Simulation summary

At the HSE06 on r2SCAN+rVV10 geometries level, Gd-doped wurtzite AlN with Gd on 16.7% of cation sites (cell relaxed to zero stress, single Al40Gd8N48 SQS, all units switched together via the layered hexagonal phase) (remark: not checked against measurements) shows a polarization switching barrier of 260.8 meV per formula unit.
At the r2SCAN with HSE06 band edges level, La substituting for Al in ScAl7N8 (space group #8) (chemically ordered alloy, 2a site, 4 N neighbors, mean bond length 1.91 Å, elemental reservoirs) (remark: not converged with the cell's size; not checked against measurements) shows a formation energy (EF = Eg/2) of 2.51 eV and a lowest-formation-energy charge state at midgap of 0.00 e.
At the DD-r2SCAN level, interstitial N in InGaZnO4 (space group P2/m) (with its cations ordered, in its lowest form at each charge) (remark: not checked against measurements) shows an Ω_rel at q = 0 of 11.8 Å³.
According to rev-vdW-DF2, Al(CH3)3 adsorbed on W(110) (remark: this method missed its lab check; some starts fell apart, so it may be short-lived) has a chemisorption or physisorption energy (negative if bound) of -1.88 eV and a formation energy w.r.t. Al(s) + CH4(g) + H2(g) of 0.13 eV.
According to HSE06 (relaxed in HSE06), interstitial fluorine in amorphous indium gallium zinc oxide (In:Ga:Zn = 1:2:1) (site of a threefold-coordinated fluoride anion at charge -1, F bound to In at 2.12 Å and Zn at 2.14 and 2.31 Å, EF at the bottom of the conduction band, with respect to ½F2) (remark: a learned potential made the glass; not checked against measurements; one site in one model) has a defect formation energy, q = -1 of -3.28 eV.
According to r2SCAN on r2SCAN+rVV10 geometries, an unsupported 8-cation-layer HfO2 (011) slab cleaved from the monoclinic P21/c phase (adsorbate density 1 HCl/37 Å² on each face) (remark: not checked against measurements) has a surface energy γ (mean of both faces, relative to the crystal and free HCl at 0 K) of 0.53 J m⁻², an E_form from bulk monoclinic P21/c and free molecular HCl at 0 K of 154.3 meV per cation and an adsorption energy per HCl relative to the bare film (negative if favorable) of -2.841 eV.
At the HSE06-D3//r2SCAN+rVV10 level, H2O adsorbed on α-cristobalite SiO2(101) with 4.9 single silanols per nm² (coverage 0.61 per nm², intact) (remark: the same calculation in r2SCAN+rVV10 missed its lab check) shows an E_slab+ads − E_slab − E_ads,free of -0.72 eV.
According to harmonic transition-state theory on RPBE//rev-vdW-DF2, the decomposition of chemisorbed or physisorbed CH2N to surface-bound CH2 and N on Al/Ir-terminated IrAl(110) has a lg(k_fwd/s⁻¹) at 200 °C of -8.3, a lg(k_fwd/s⁻¹) at 300 °C of -4.5, a lg(k_fwd/s⁻¹) at 400 °C of -1.8 and a log10 of the site-normalized backward rate constant in s⁻¹ at unit coverages, 300 °C of 2.4.
At the r2SCAN+rVV10 level, vanadium on Mo's site in free-standing monolayer MoS2 (2H) under 2% biaxial compression (remark: not checked against measurements) shows a neutral formation energy from bcc V and bcc Mo of 0.25 eV.
According to r2SCAN-D4//ωB97X-D3(BJ), the dissociative attachment of a free electron to C2H6 (gas phase, products C2H5⁻ and H) (parent molecule: ethane) (remark: not checked against measurements) has a thermodynamic threshold (T = 0 K) of 4.48 eV.
At the RPBE ΔSCF on r2SCAN+rVV10 geometries level, a C atom (bonded to 2 H, C and Al; one of 3 alike) of intact adsorbed AlEt3 on (111)-oriented TiN with O on every N site of the next growth layer and H attached to one of every three such O atoms (adsorbate coverage of 1.08 per nm²) (remark: its lab check passed, but had no case like this; an idealized termination; the hole is probably overscreened in this small cell) shows a C 1s core-level binding energy relative to EF (calibrated against one experimental peak) of 283.68 eV.
At the rev-vdW-DF2//r2SCAN+rVV10 level, the reaction [C4H9S]* + Ru(EtCp)(dmpd) → dmpd* + [C4H9S]Ru(EtCp) (Ru(EtCp)(dmpd) = (2,4-dimethylpentadienyl)(ethylcyclopentadienyl)ruthenium) at a full inhibitor layer of butanethiol (bound by BuSH → C4H9S* + ½ H2; 5.7 per nm²) on clean Ru(0001) (surface cell area 1.57 nm²) (remark: not checked against measurements; from a constrained structure, not a true saddle) shows a transition-state energy relative to the separated reactants of 7.01 eV and an activation barrier relative to the adsorbed state of 7.45 eV.
According to r2SCAN + SOC + Boltzmann transport with a constant relaxation time, alpha-ThSi2-type LaGe2 (crystal structure from r2SCAN) (remark: the same calculation in r2SCAN missed its lab check on Hall coefficients for a constant mean free path) has an ordinary RH at 295 K (H ∥ a, low-field limit, negative if electron-like) of -2.00 ×10⁻¹⁰ m³/C, an ordinary weak-field Hall coefficient at 295 K with the field along the c axis (negative for electron-like carriers) of -7.64 ×10⁻¹⁰ m³/C and an ordinary Hall coefficient R0 in the weak-field limit at 295 K, averaged over directions (negative for electron-like carriers) of -3.88 ×10⁻¹⁰ m³/C.
According to a collision-limit estimate on ωB97M-V//PBE0-D3(BJ), the gas-phase reaction Se(vinyl)Cl → SeCl + vinyl (remark: not checked against measurements) has an upper bound on log10(k∞/s⁻¹) at 200 °C of -14.3, an upper bound on log10(k∞/s⁻¹) at 300 °C of -8.6 and an upper bound on log10(k∞/s⁻¹) at 400 °C of -4.7.
At the ωB97X-D3(BJ) level, gaseous InF2I⁻ (doublet, anion of: difluoroiodoindium) shows a harmonic vibrational frequency of mode 1 of 6 (ascending order) of 82 cm^-1, a harmonic vibrational frequency of mode 2 of 6 (ascending order) of 103 cm^-1, a harmonic vibrational frequency of mode 3 of 6 (ascending order) of 149 cm^-1, a harmonic vibrational frequency of mode 4 of 6 (ascending order) of 178 cm^-1, a harmonic vibrational frequency of mode 5 of 6 (ascending order) of 488 cm^-1 and a harmonic vibrational frequency of mode 6 of 6 (ascending order) of 493 cm^-1.
According to PBEsol, the band of the antisymmetric Mo-F stretch of F bonded to Mo (mixed with the bend of OH bonded to two Al; the lower in wavenumber of 2 such; one mode per cell) at the reacting site after the step O-H* + MoF6 → O-MoF5* + HF on hydroxylated α-Al2O3(0001) surface with 15.3 bridging OH groups per nm² (1.4 nm² surface cell) (remark: the product may have lower forms) has an average length of the stretching bonds of 1.884 Å.
According to PBEsol, the band of the Ge-H stretch of GeH bonded to two Ge (one mode per cell) at the reacting site after the step GeH3* → GeH* + H2(g) (at the two atoms of one dimer (Ge-GeH3 and Ge-H)) on Ge(001)-2×1 with all other surface sites capped by H (2.6 nm² surface cell) (remark: not checked against measurements; the product may have lower forms) has an IR intensity per cell with the field normal to the surface of 11 km/mol.
At the rev-vdW-DF2 level, solid Hf(C5H4Me)2Cl2 (molecular crystal, space group Pnma, Z = 4) (remark: this method missed its lab check on differences between like compounds; melting and decomposition are ignored; this method overstates metal-organics' vapor pressures, on average over tenfold; this functional's sublimation energies depend on the pseudopotentials) shows a common logarithm of the equilibrium vapor pressure in Pa at 25 °C of -4.2, a common logarithm of the equilibrium vapor pressure in Pa at 100 °C of 0.0, a common logarithm of the equilibrium vapor pressure in Pa at 150 °C of 1.9, a common logarithm of the equilibrium vapor pressure in Pa at 200 °C of 3.4 and a temperature giving 1 Torr saturation vapor pressure over the solid of 431 K.
According to HSE06 on r2SCAN geometries, an O atom (bonded to 1 Ga and 3 Zn; 3.18 Å from the defect) at an O vacancy holding one H (charge -1; as H on metal; the missing O was bonded to 4 Zn; nearest metals Zn at 1.6 Å, Zn at 1.8 Å, Zn at 1.9 Å, Zn at 2.1 Å and Zn at 2.9 Å) in amorphous Ga-Zn oxide (Ga:Zn = 1:2) (remark: such values missed their lab check; a learned potential made the glass; it may ionize in a larger cell; metals trap two of the electrons, and in HSE06 such forms are almost never as stable as charge +1; the sign means little, as η is near 1) has a nuclear quadrupole coupling constant C_Q of ¹⁷O of 3.24 MHz.
According to PBEsol + Landauer transport, interstitial C solute at the 48.9° asymmetric Σ51 GB, (1 -4 0)/(-10 -2 7), in bcc Mo (MLFF-screened site, rank 2 out of 123 counting from the most stable, areal solute concentration 0.81 atoms/nm²) (remark: the same calculation in r2SCAN missed its lab check on pure metals' clean boundaries) has an impurity-induced excess boundary resistance (resistance × area) of -0.035 fΩ m², a RA of 0.947 fΩ m², a ⟨R⟩ for electrons impinging from the (1 -4 0) grain of 55.4 %, a ⟨R⟩ for electrons impinging from the (-10 -2 7) grain of 53.1 % and a Landauer conductance per unit cross-sectional area of 0.5730 ×10¹⁵ S/m².
At the HSE06 level, C on N's site next to interstitial H in beta-Si3N4 (space group P63/m) (in its lowest form at each charge) (remark: not checked against measurements) shows a hydrostatic strain-induced shift in formation energy for charge state q = 0 at ΔV/V = -1.5% of 102 meV, a hydrostatic strain-induced shift in formation energy for charge state q = 0 at ΔV/V = +1.5% of -102 meV, a strain-induced shift in formation energy under -2% in-plane biaxial strain on (001), charge state q = 0 of 195 meV, a strain-induced shift in formation energy under +2% in-plane biaxial strain on (001), charge state q = 0 of -190 meV, a strain-induced shift in formation energy for the lowest-energy defect orientation, uniaxial stress along [100], -1% strain, q = 0 of -22 meV and a strain-induced shift in formation energy for the lowest-energy defect orientation, uniaxial stress along [100], +1% strain, q = 0 of -67 meV.
At the RPBE//r2SCAN+rVV10 level, the reaction CH3O3S* → CH3O2S* + O* at a full inhibitor layer of methanesulfonic acid (bound by MeSO3H → CH3SO3* + ½ H2; 5.4 per nm²) on clean Cu(111) (surface cell area 1.48 nm²) (remark: r2SCAN+rVV10 missed its lab check on layers' densities and losses; other bonds change too; the initial surface has a lower form) shows a kinetic barrier of 1.62 eV.
At the rev-vdW-DF2//r2SCAN+rVV10 level, the reaction Mo(cht)(CO)3 → Mo(cht)(CO)2* + CO (Mo(cht)(CO)3 = tricarbonyl(cycloheptatriene)molybdenum) on Cu2O(100) with 5.6 bridging OH/nm² (model of native copper oxide) (surface cell area 1.43 nm²) (remark: r2SCAN+rVV10 missed its lab check on barriers) shows an activation barrier relative to the adsorbed state of 1.51 eV and a transition-state energy relative to the separated reactants of 0.74 eV.
According to r2SCAN+rVV10, the etch step (*Si)2(*SiF)SiF + NH3(g) → (*Si)2(*SiF)Si(NH2) + HF(g) (NH3 replacing F) on F/Si(100)-(2×1) with F-Si-Si-F dimers (cell area 1.18 nm²) (remark: not checked against measurements) has an E_ads of the reactant (negative if bound) of -0.60 eV, a reaction energy from separated reactants to separated products of 0.56 eV, a final-state energy relative to the separated reactants (products still adsorbed) of -0.03 eV and a desorption energy of the gas-phase product of 0.59 eV.
According to HSE06, Cd substituting for Ga in GaAl7N8 (space group #8) (chemically ordered alloy) (remark: a lower state may be missing; not checked against measurements) has a zero-phonon line energy E_ZPL for capture of an electron by the defect with charge 0 of 4.27 eV, a Franck–Condon shift for electron capture at charge 0 of 0.56 eV, a mean phonon energy ħω for electron capture at q = 0 of 76 meV, a Huang–Rhys factor (lower bound) for electron capture in the 0 charge state of 7.4, a classical NMP barrier (e⁻ capture, initial charge state 0) of 6.14 eV and a luminescence band maximum for radiative capture of an electron by the defect with charge 0 of 3.71 eV.
At the HSE06 on r2SCAN geometries level, the P42/mnm phase of SnO2 in which titanium substitutes for 3.12% of the tin atoms (8.6×10²⁰ dopants per cm³) (periodically doped with neutral impurities, r2SCAN cell parameters from before doping, excluding SOC) (remark: not checked against measurements) shows a mean energy of the second-lowest Ti d level in the conduction band (above the valence band edge) of 4.79 eV, a bottom of the second-lowest Ti d level in the conduction band (above the valence band edge) of 4.58 eV, a top of the second-lowest Ti d level in the conduction band (above the valence band edge) of 4.89 eV, a filling of the second-lowest Ti d level in the conduction band of 0.0 % and a share on Ti of the second-lowest Ti d level in the conduction band of 78 %.
According to PBE0-D3(BJ)//ωB97X-D3(BJ), the gas-phase dissociation InMeI → InMe + I (remark: not checked against measurements) has a bond dissociation energy (BDE) at 0 K of 1.79 eV.
According to r²SCAN, wurtzite Al0.67Sc0.33N with Ca on 2.08% of the cation sites and Hf on 2.08% of the cation sites (stress-free, one quasi-random Al30Sc16HfCaN48 cell) has a static dielectric constant in the c-plane, strain-clamped of 9.65 and a static k value along c at fixed strain of 13.34.
According to r²SCAN, interstitial N in NiSi (space group Pnma) (most stable site, N next to 2 Si and 3 Ni) has a shortest N-Si interatomic distance of 1.71 Å, a shortest N-Ni interatomic distance of 1.94 Å and a distance from N to the nearest ideal Si lattice site of 1.48 Å.
According to rev-vdW-DF2, the (111) surface of HfSi (space group Pnma) (outer planes as cut: Hf/Si/Hf/Hf at depths of 0.0/0.1/0.4/0.7 Å, axes: 6.9 × 3.8 × 5.2 Å) (remark: not checked against measurements) has a work function of 4.16 eV.
According to PBEsol, a perovskite SrHfO3 supercell of 8 formula units with 1 Sr replaced by Hf and another 1 Sr removed (lowest arrangement found, stress-free, space group Pmm2, pseudocubic axes a ≤ b ≤ c, single domain at 0 K and fixed strain) (remark: not checked against measurements) has an εr along a between E = −1 and +1 MV/cm of 36.9, an induced polarization along the a axis at E = 1 MV/cm of 3.18 μC/cm2 and a dielectric energy density under a field of 1 MV/cm applied along a of 1.59 J/cm³.
At the LAK on r2SCAN geometries level, an O vacancy (charge +1; the missing O was bonded to 1 In and 2 Ga; nearest metals In at 1.9 Å, Ga at 1.9 Å, Ga at 2.3 Å, Ga at 3.1 Å and Ga at 3.7 Å) in amorphous ternary oxide containing indium and gallium in a mole ratio of 1 to 2 (remark: not checked against measurements; a learned potential made the glass; this form is never the stable one in HSE06) shows a second-moment width √M2 of the full In, Ga and H ESR hyperfine envelope of 217.8 mT, a standard deviation of the full EPR spectrum due to In, Ga and H hyperfine splittings excluding the largest-contributing nucleus of 37.9 mT and a spin participation ratio (as a fraction of a cell of about 180 atoms) of 0.051.